Task: estimate the HSE06 hybrid DFT result for La-adjacent fourfold vacancy in the HfO2 lattice at a Δμ(O) of −3 eV.
Answer: thermal ionization energy of the first trapped electron 2.16 eV and effective correlation energy U_eff 0.603 eV